First-principles data

crystal & symmetry & method & bulk modulus [GPa] \\
\hline
YGeS & P4/nmm & DFT (PBEsol) & 88 \\
In$_{3}$ZnBa$_{2}$ & Cm & PET-MAD-S 1.6 (machine-learned potential) & 32 \\